First-principles data

PBE+D4+U run on ZnO, atomically thin sheet, under an in-plane biaxial strain of +3% finished: energy relative to the unstrained structure = 33.99 meV atom⁻¹, mean in-plane 2D stress (positive = tensile) = 4.412 N/m
PET-MAD-S 1.6 (machine-learned potential) run on HfCaRb2Se4 (C2/m), +2.4% uniaxial deformation along [100] finished: energy relative to the unstrained structure = 3.392 meV atom⁻¹, applied uniaxial stress (σ > 0 for tension) = 1.450 GPa
PBE run on Na2BaMgPNO8 (P3), +3.6% uniaxial strain along [11-20] finished: energy relative to the unstrained structure = 4.714 meV atom⁻¹, applied uniaxial stress (σ > 0 for tension) = 3.568 GPa
r²SCAN run on TaNO (C2/m), ε_biax = +0.8% in the (001) plane finished: energy relative to the unstrained structure = 2.459 meV atom⁻¹, average in-plane stress (tensile positive) = 3.911 GPa
PET-MAD-S 1.6 (machine-learned potential) run on Pb3GeSSe2Te, atomically thin sheet, uniaxial strain ε_xx = +0.75%, x ∥ shortest lattice vector finished: energy relative to the unstrained structure = 0.135 meV atom⁻¹, σ_2D (uniaxial, tensile positive) = 0.143 N/m
LDA+U run on ZnMgO2 (P4/mmm), +3% equibiaxial strain in (001), other strain components zero finished: energy relative to the unstrained structure = 19.31 meV atom⁻¹, average in-plane stress (tensile positive) = 10.94 GPa
PET-OMat-S (machine-learned potential) run on DyPtBi (F-43m), -2.25% biaxial strain in the (001) plane, other dimensions held finished: energy relative to the unstrained structure = 17.47 meV atom⁻¹, average in-plane stress (tensile positive) = -5.273 GPa
MACE-MPA-0 (machine-learned potential) run on NiIrSi2 (Pmn21), under +0.75% shear between [100] and [001] finished: energy relative to the unstrained structure = 0.287 meV atom⁻¹, σ_shear = 0.914 GPa
GFN1-xTB (tight binding) run on Sn3Ge3Si4 (Imm2), ε_biax = +0.75% in the (001) plane finished: energy relative to the unstrained structure = 0.756 meV atom⁻¹, average in-plane stress (tensile positive) = 0.660 GPa
PBE+D3(BJ) run on AlGa2In2Sb5 (Imm2), ε_biax = -1.5% in the (001) plane (remark: doubtful) finished: energy relative to the unstrained structure = 3.244 meV atom⁻¹
PBEsol run on ScSbSe2Te, atomically thin sheet, under an in-plane biaxial strain of +1% finished: energy relative to the unstrained structure = 1.520 meV atom⁻¹, mean in-plane 2D stress (positive = tensile) = 0.861 N/m
PBE run on InGaAl2O6 (Cm), -1% uniaxial strain along [100] finished: energy relative to the unstrained structure = 0.249 meV atom⁻¹, applied uniaxial stress (σ > 0 for tension) = -0.534 GPa
PET-OMat-S (machine-learned potential) run on CoMnLa (Imma), +3% equibiaxial strain in (001), other strain components zero finished: energy relative to the unstrained structure = 11.43 meV atom⁻¹, average in-plane stress (tensile positive) = 3.515 GPa
PBE run on SiGe (P-6m2), +1.6% uniaxial deformation along [11-20] finished: energy relative to the unstrained structure = 2.360 meV atom⁻¹, applied uniaxial stress (σ > 0 for tension) = 1.990 GPa
rev-vdW-DF2 run on AlN, ε_biax = +1.2% in the (0001) plane finished: energy relative to the unstrained structure = 4.151 meV atom⁻¹, average in-plane stress (tensile positive) = 5.132 GPa
MACE-MPA-0 (machine-learned potential) run on MgZr2O5 (Cmcm), +0.75% biaxial strain in the (001) plane finished: energy relative to the unstrained structure = 1.395 meV atom⁻¹, average in-plane stress (tensile positive) = 2.093 GPa
PET-OMAD-S (machine-learned potential) run on Al2NaKTe4 (I422), +1.5% uniaxial deformation along [001] finished: energy relative to the unstrained structure = 1.368 meV atom⁻¹, applied uniaxial stress (σ > 0 for tension) = 0.968 GPa
PBE+D3 run on Sn3ZnO4 (Pmm2), +3% biaxial strain in the (001) plane finished: energy relative to the unstrained structure = 13.94 meV atom⁻¹, average in-plane stress (tensile positive) = 3.966 GPa
MACE-MPA-0 (machine-learned potential) run on Pb4S2SeTe (R3m), -2% biaxial strain in the (0001) plane finished: energy relative to the unstrained structure = 4.517 meV atom⁻¹, average in-plane stress (tensile positive) = -1.211 GPa
SevenNet-l3i5 (machine-learned potential) run on Co5Ir (Amm2), ε_biax = +2% in the (100) plane finished: energy relative to the unstrained structure = 10.54 meV atom⁻¹, average in-plane stress (tensile positive) = 6.791 GPa
MACE-MPA-0 (machine-learned potential) run on Cu2Co3 (Immm), +1.6% uniaxial deformation along [100] finished: energy relative to the unstrained structure = 1.728 meV atom⁻¹, applied uniaxial stress (σ > 0 for tension) = 2.962 GPa
r²SCAN run on GeSiO4 (Cmmm), -0.8% biaxial strain in the (001) plane finished: energy relative to the unstrained structure = 2.168 meV atom⁻¹, average in-plane stress (tensile positive) = -4.278 GPa
r²SCAN run on vacancy-ordered double perovskite SnRb2Cl6, [110] axis strained by +3%, remaining dimensions unchanged finished: energy relative to the unstrained structure = 1.840 meV atom⁻¹, applied uniaxial stress (σ > 0 for tension) = 0.628 GPa
PET-OMat-S (machine-learned potential) run on Cr2Si (P-3m1), ε_biax = -2.4% in the (11-20) plane finished: energy relative to the unstrained structure = 13.30 meV atom⁻¹, average in-plane stress (tensile positive) = -7.971 GPa